First-principles data

Calculations on a sheet of CdMnBr2Cl2 with WC (remark: doubtful: it includes the strain energy of another functional's geometry) yield a mixing enthalpy ΔH<sub>mix</sub> with respect to CdMnCl<sub>4</sub> and CdMnBr<sub>4</sub> in the same 2D structure of 1.403 meV/atom.